When decomposition of adsorbed Mo(CH₃)Cl₄ to adsorbed MoCl₄ and adsorbed CH₃ on the Mo(321) surface is calculated with r²SCAN+rVV10//rev-vdW-DF2 (remark: this method puts whole depositions too far uphill), the reaction energy (each species adsorbed separately) is -1.38 eV. When the reaction Hf(NO3)4 → HfN4O12* (with its ring open) at a full inhibitor layer of bis(dimethylamino)dimethylsilane (bound by SiMe2(NMe2)2 → SiC6H17N2* + ½ H2; 1.9 per nm²), less one molecule per cell, on bare Ru(0001) (1.57 nm² cell) is calculated with rev-vdW-DF2//r²SCAN+rVV10 (remark: not checked against measurements; other bonds change too), the reaction energy (from the separated reactants to the adsorbed products) is -6.32 eV.